{"formula": "AlCr2C MAX phase", "xc": "r2SCAN", "theoretical energy gap [eV]": 0.00, "experiment": "band gap 0 eV (MAX phase, a metal, no gap)"}
{"formula": "La2NiSb2", "sg": "P63/mmc", "case": "compare: mixture", "xc": "BEEF-vdW", "E_f (BEEF-vdW) [eV atom⁻¹]": -1.014, "BEEF-vdW ensemble standard deviation of the formation energy [eV atom⁻¹]": 0.157, "ensemble uncertainty of the reaction energy for formation from the competing phases [meV atom⁻¹]": 52, "share of ensemble functionals that energetically favor it over the mixture of competing phases [%]": 56}
{"formula": "(131)-oriented ZrY5N6 surface", "sg": "C2/m", "xc": "r2SCAN", "E_surf [J/m²]": 1.21}
{"formula": "BaCrTeO6", "sg": "C2", "case": "(10-1) surface", "xc": "r2SCAN", "valence band maximum below the vacuum level [eV]": 5.05}
{"formula": "Ba3Mn2O8", "sg": "R-3m", "case": "(0001) surface", "xc": "r²SCAN+rVV10", "E_surf [J/m²]": 0.66}
{"formula": "Sr3TiO5", "sg": "Pmmn", "xc": "r2SCAN", "crystal density [g/cm³]": 4.89, "energy of cohesion [eV atom⁻¹]": 5.89}
{"formula": "ThSmPo6", "sg": "Amm2", "xc": "r²SCAN+D4", "energy of exfoliation [meV/Å^2]": 18.7}
{"formula": "(001)-oriented IrYGe2 surface", "sg": "Immm", "xc": "r2SCAN", "E_surf [J/m²]": 1.32}